Computed values

formula & space group & functional & elastic tensor component C$_{13}$ [GPa] & elastic tensor component C$_{33}$ [GPa] & elastic tensor component C$_{44}$ [GPa] \\
\hline
tetragonal WGeSi & I4mm, tetragonal & GGA-PBEsol & 105.9 & 464.8 & 180.1 \\